Simulation summary

Hf2TaNb3N6 [P3m1], neutral Hf vacancy (site 1 of 2), 48-atom cell | r2SCAN+SOC | DOS within ~0.4 eV of EF 0.261 states/eV per atom
orthorhombic Rh2PtCuAl8 [C222] | r2SCAN+rVV10 | DOS within ~0.4 eV of EF 0.372 states/eV per atom
RuNiGe4 [Fmmm], neutral Ru vacancy, 24-atom cell | r2SCAN+rVV10 | DOS within ~0.4 eV of EF 0.389 states/eV per atom
monoclinic Y2Co2Ga [C2/m] | DFT-r2SCAN | DOS within ~0.4 eV of EF 0.719 states/eV per atom | spin polarisation in the vicinity of the Fermi level -23.07 % | max. atomic spin moment ms 1.267 μB
orthorhombic ordered NbW1.5Mo0.5C3 [Pmm2], P atom occupying a C lattice site (site 4 of 6), 8.33% P | DFT-r2SCAN | DOS within ~0.4 eV of EF 0.397 states/eV per atom
tetragonal MoCuAl4 [I4/mmm], Ge atom occupying an Al lattice site, 1 in 16 | HISS | DOS within ~0.4 eV of EF 0.159 states/eV per atom
triclinic ScNi2Zn10 [P-1] | DFT-PBEsol | DOS within ~0.4 eV of EF 0.434 states/eV per atom
rhombohedral BaLa2Pt [R-3m], neutral H interstitial defect, 28-atom cell | r2SCAN+D3(BJ)-ATM | DOS within ~0.4 eV of EF 1.319 states/eV per atom
Sc5TeSe5 [P-1], Br substituting for Se (site 3 of 3), 1 in 15 | HSE12s | DOS within ~0.4 eV of EF 0.380 states/eV per atom
orthorhombic ZrAgZnSn [Pmmm], Ge atom occupying a Sn lattice site, 1 in 8 | DFT (LDA) | DOS within ~0.4 eV of EF 0.364 states/eV per atom
tetragonal Pd2Ge [I4/mmm], Zn atom occupying a Ge lattice site, 1 in 8 | DFT-PBEsol | DOS within ~0.4 eV of EF 0.417 states/eV per atom
orthorhombic Ru2PtAl3 [Cmmm] | DFT (LDA) | DOS within ~0.4 eV of EF 0.372 states/eV per atom
6R-TaSe2 | DFT (LDA) | DOS within ~0.4 eV of EF 0.564 states/eV per atom
CuGePS [R3m], Ga substituting for Ge, 1 in 13 | DFT-PBEsol | DOS within ~0.4 eV of EF 0.156 states/eV per atom
hexagonal LaRh2Zn3 [P6/mmm], neutral Rh vacancy defect, 36-atom cell | DFT-HSE06 | DOS within ~0.4 eV of EF 0.404 states/eV per atom
tetragonal YPt2Ge2 [P4/nmm], neutral Ge vacancy defect (5-fold site), 30-atom cell | vdW-DF3-opt2 | DOS within ~0.4 eV of EF 0.520 states/eV per atom
tetragonal Ge3C2 [I-4m2], neutral Ge vacancy defect (site 1 of 4), 50-atom cell | HSEsol | DOS within ~0.4 eV of EF 0.143 states/eV per atom
hexagonal MnCrIr6 [P-6m2] | DFT-r2SCAN | DOS within ~0.4 eV of EF 0.851 states/eV per atom | spin polarisation in the vicinity of the Fermi level 40.75 % | Voigt–Reuss–Hill shear modulus 154.2 GPa | VRH Young's modulus 392.1 GPa | max. atomic spin moment ms 3.269 μB | energy relative to the composition-weighted average of CrIr3 and MnIr3 in their P63/mmc forms -3.057 meV/atom
tetragonal Zr2TiAu [P4/mmm], neutral Zr vacancy defect, 32-atom cell | DFT-HSE06 | DOS within ~0.4 eV of EF 0.617 states/eV per atom
orthorhombic ordered BaAg2Ga1.5Al0.5 [C222] | DFT-r2SCAN | DOS within ~0.4 eV of EF 0.563 states/eV per atom
triclinic Ir2Pt2Cu3 [P-1] | DFT-PBEsol | DOS within ~0.4 eV of EF 0.890 states/eV per atom
Nb14WRh [Cmmm], neutral Nb vacancy (site 4 of 6), 32-atom cell | BEEF-vdW | DOS within ~0.4 eV of EF 1.158 states/eV per atom
monoclinic Zr6C5 [C2/m] | DFT-r2SCAN | DOS within ~0.4 eV of EF 0.255 states/eV per atom
Hf5BN4 [I4/m], O substituting for N, 1 in 12 | r2SCAN+D3(BJ) | DOS within ~0.4 eV of EF 0.241 states/eV per atom
trigonal Ta2TiSiC4 [P3m1], W atom occupying a Ta lattice site (site 1 of 2), 1 in 8 | AM05 | DOS within ~0.4 eV of EF 0.427 states/eV per atom
rhombohedral Y3HfNi8 [R3m], neutral Y vacancy defect (next to 3 Hf, 12 Ni and 1 Y), 36-atom cell | WC | DOS within ~0.4 eV of EF 0.812 states/eV per atom
hexagonal Nb4ZnSnC2 [P-6m2] | DFT-HSE06 | DOS within ~0.4 eV of EF 0.384 states/eV per atom
rhombohedral BaMo6Te8 [R-3], neutral antisite Mo on the Te sublattice (3-fold site), 30-atom cell | r2SCAN+SOC (remark: doubtful: the average over energy may be far from the value at the Fermi level itself, and can even change the other way) | DOS within ~0.4 eV of EF 0.292 states/eV per atom
tetragonal Ir2Ni [I4/mmm], Au atom occupying a Ni lattice site, 1 in 9 | DFT-HSE06 | DOS within ~0.4 eV of EF 0.615 states/eV per atom
tetragonal Ca5Mg4Y [P4/mmm], neutral Y vacancy defect, 40-atom cell | r2SCAN+D3(BJ)-ATM | DOS within ~0.4 eV of EF 0.946 states/eV per atom
tetragonal Ba2ScPd4Sn3 [P-4m2], neutral Pd vacancy defect (site 3 of 3), 30-atom cell | HSE03 | DOS within ~0.4 eV of EF 0.542 states/eV per atom
Ru2NiB2 [P4/mbm] | r2SCAN+rVV10 | DOS within ~0.4 eV of EF 0.614 states/eV per atom